[r2SCAN] RhPbS (space group P21/c): density = 9.493 g/cm³, mean distance to the nearest neighbour = 2.471 Å, lattice constant a = 6.403 Å, lattice constant b = 6.307 Å, lattice constant c = 6.430 Å, β of the conventional cell = 112.8 °
[r2SCAN] VCoCd2 (space group P4/mmm): density = 8.256 g/cm³, mean distance to the nearest neighbour = 2.815 Å, lattice constant a = 3.981 Å, lattice constant c = 4.249 Å, mean distance from the Co site to its 12 nearest neighbours = 2.879 Å
[r2SCAN] tetragonal Ni4PdAl3 (space group P4/mmm, no. 123): density = 7.327 g/cm³, mean distance to the nearest neighbour = 2.475 Å, lattice constant a = 3.841 Å, lattice constant c = 6.486 Å, mean distance from the Pd site to its 12 nearest neighbours = 2.635 Å
[r2SCAN+rVV10] orthorhombic Sn4Cd4Te3Se5 (space group Cmm2, no. 35): density = 5.692 g/cm³, mean distance to the nearest neighbour = 2.766 Å, lattice constant a = 8.923 Å, lattice constant b = 9.056 Å, lattice constant c = 12.29 Å, mean distance from the Cd site to its 8 nearest neighbours = 2.974 Å
[HSE06] monoclinic RbNaZnSe2 (space group C2/c, no. 15): density = 3.759 g/cm³, mean distance to the nearest neighbour = 2.753 Å, lattice constant a = 8.641 Å, lattice constant b = 12.12 Å, lattice constant c = 6.800 Å, β of the conventional cell = 124.6 °
[r2SCAN+D3(BJ)] trigonal VPtS3Se (space group P3m1, no. 156), opposite spins on successive (10-10) layers: density = 6.087 g/cm³, mean distance to the nearest neighbour = 2.391 Å
[r2SCAN] ZnSnSe (space group P3m1): density = 6.480 g/cm³, mean distance to the nearest neighbour = 2.699 Å, lattice constant a = 3.857 Å, lattice constant c = 5.233 Å, mean distance from the Sn site to its 6 nearest neighbours = 2.957 Å
[r2SCAN] cubic Zr2Pt6B (space group Fm-3m, no. 225): density = 16.04 g/cm³, mean distance to the nearest neighbour = 2.313 Å, lattice constant a = 8.265 Å, mean distance from the Zr site to its 12 nearest neighbours = 2.923 Å
[r2SCAN] monoclinic HfV3O8 (space group C2/m, no. 12): density = 6.093 g/cm³, mean distance to the nearest neighbour = 1.930 Å, lattice constant a = 9.108 Å, lattice constant b = 6.000 Å, lattice constant c = 4.582 Å, β of the conventional cell = 90.70 °
[HSE06] In7P4As3 (space group R3m), R3m order with 14% unlike pairs: density = 5.098 g/cm³, mean distance to the nearest neighbour = 2.579 Å, lattice constant a = 4.232 Å, lattice constant c = 72.60 Å
[r2SCAN+rVV10] hexagonal MoTiTe4 (space group P-6m2, no. 187): density = 6.749 g/cm³, mean distance to the nearest neighbour = 2.754 Å, lattice constant a = 3.645 Å, lattice constant c = 13.99 Å, mean distance from the Ti site to its 6 nearest neighbours = 2.765 Å
[HSE06+D3] orthorhombic carbon ditelluride (space group Cmce, no. 64): density = 3.957 g/cm³, mean distance to the nearest neighbour = 1.899 Å, lattice constant a = 7.369 Å, lattice constant b = 6.450 Å, lattice constant c = 9.437 Å, mean distance from the Te site to its first shell of neighbours = 1.899 Å
[PBEsol] monoclinic Zn2In2N2SO (space group Pm, no. 6): density = 5.819 g/cm³, mean distance to the nearest neighbour = 2.071 Å, lattice constant a = 5.706 Å, lattice constant b = 3.558 Å, lattice constant c = 6.135 Å, β of the conventional cell = 90.50 °
[r2SCAN] orthorhombic Ba2GaSb2 (space group Cmc21, no. 36): density = 5.047 g/cm³, mean distance to the nearest neighbour = 3.065 Å, lattice constant a = 4.807 Å, lattice constant b = 17.48 Å, lattice constant c = 9.209 Å, mean distance from the Sb site to its first shell of neighbours = 3.312 Å
[r2SCAN] tetragonal AuSb4 (space group I41/a, no. 88): density = 7.830 g/cm³, mean distance to the nearest neighbour = 2.709 Å, lattice constant a = 6.158 Å, lattice constant c = 15.30 Å, mean distance from the Sb site to its 11 nearest neighbours = 3.514 Å
[r2SCAN] orthorhombic Ti2Ru3IrCo2 (space group Pmm2, no. 25): density = 10.88 g/cm³, mean distance to the nearest neighbour = 2.616 Å, lattice constant a = 3.762 Å, lattice constant b = 3.879 Å, lattice constant c = 7.418 Å, mean distance from the Ti site to its 12 nearest neighbours = 2.676 Å
[PBEsol] KLiIrCl6 (space group P312): density = 3.198 g/cm³, mean distance to the nearest neighbour = 2.422 Å, lattice constant a = 6.279 Å, mean distance from the K site to its 6 nearest neighbours = 3.096 Å
[r2SCAN] orthorhombic Ba3S (space group Cmme, no. 67): density = 4.064 g/cm³, mean distance to the nearest neighbour = 3.401 Å, lattice constant a = 7.798 Å, lattice constant b = 22.95 Å, lattice constant c = 4.054 Å, mean distance from the S site to its 4 nearest neighbours = 3.183 Å
[HSE06] trigonal Li2TeF6 (space group P-31m, no. 162), P-31m configuration, 33% heteroatomic pairs: density = 4.143 g/cm³, lattice constant c = 6.722 Å
[rev-vdW-DF2] Ti3VS3Se5 (space group P3m1): density = 4.685 g/cm³, mean distance to the nearest neighbour = 2.496 Å, lattice constant a = 3.383 Å, lattice constant c = 24.51 Å, mean distance from the Ti site to its 6 nearest neighbours = 2.533 Å
[HSE06+D3] rhombohedral S (space group R-3), -2.25% biaxial strain in the (11-20) plane: density = 2.118 g/cm³, mean distance to the nearest neighbour = 2.043 Å, shortest distance from S to its first shell of neighbours = 2.043 Å, longest distance from S to its first shell of neighbours = 2.044 Å; vs experiment: unstrained S (epsilon rhombohedral (S6 rings), R-3): density = 2.14 g/cm³
[r2SCAN] Nb4Ni3 (space group P6/mmm): density = 8.896 g/cm³, mean distance to the nearest neighbour = 2.548 Å, lattice constant a = 4.890 Å, lattice constant c = 4.938 Å, mean distance from the Ni site to its 12 nearest neighbours = 2.679 Å
[r2SCAN] orthorhombic Ni3Sn2In (space group Cmcm, no. 63): density = 8.542 g/cm³, mean distance to the nearest neighbour = 2.566 Å, lattice constant a = 11.89 Å, lattice constant b = 6.843 Å, lattice constant c = 5.049 Å, mean distance from the In site to its 6 nearest neighbours = 2.646 Å
[r2SCAN] monoclinic Mg3Hg3Se5Te (space group C2/m, no. 12): density = 7.108 g/cm³, mean distance to the nearest neighbour = 2.772 Å, lattice constant a = 12.69 Å, lattice constant b = 5.750 Å, lattice constant c = 8.053 Å, β of the conventional cell = 107.8 °
[r2SCAN+rVV10] trigonal Pb2In2S3Po2 (space group P-3m1, no. 164): density = 7.541 g/cm³, mean distance to the nearest neighbour = 2.935 Å, lattice constant a = 4.192 Å, lattice constant c = 16.76 Å, mean distance from the In site to its 6 nearest neighbours = 2.923 Å
[r2SCAN] orthorhombic MoAu5 (space group Cmmm, no. 65) (remark: not the ground state): density = 16.98 g/cm³, lattice constant a = 4.289 Å, mean distance from the Au site to its 12 nearest neighbours = 2.925 Å
[r2SCAN] trigonal HfTiSi2O8 (space group P3, no. 143): density = 2.680 g/cm³, mean distance to the nearest neighbour = 1.659 Å, lattice constant a = 5.622 Å, lattice constant c = 9.290 Å, mean distance from the Ti site to its 4 nearest neighbours = 1.805 Å
[HSE06] monoclinic BaHfSb2O8 (space group C2/m, no. 12): density = 5.427 g/cm³, mean distance to the nearest neighbour = 1.951 Å, lattice constant a = 8.877 Å, lattice constant b = 5.925 Å, lattice constant c = 8.002 Å, β of the conventional cell = 92.11 °
[r2SCAN] monoclinic Ru2CuAl6 (space group C2/m, no. 12), C2/m site ordering: density = 4.800 g/cm³, mean distance to the nearest neighbour = 2.505 Å, lattice constant a = 7.112 Å, lattice constant b = 12.32 Å, lattice constant c = 7.150 Å, β of the conventional cell = 109.2 °
[r2SCAN] SrLi2SiTe4 (space group P-421m): density = 4.124 g/cm³, mean distance to the nearest neighbour = 2.790 Å, lattice constant a = 6.737 Å, lattice constant c = 11.36 Å
[r2SCAN] monoclinic Cs4HfO4 (space group C2/m, no. 12): density = 5.537 g/cm³, mean distance to the nearest neighbour = 2.419 Å, lattice constant a = 10.49 Å, lattice constant b = 6.948 Å, lattice constant c = 6.666 Å, β of the conventional cell = 107.1 °
[r2SCAN] monoclinic V4CoSe8 (space group C2/m, no. 12): density = 5.887 g/cm³, mean distance to the nearest neighbour = 2.455 Å, lattice constant a = 11.50 Å, lattice constant b = 7.175 Å, lattice constant c = 8.393 Å, β of the conventional cell = 133.2 °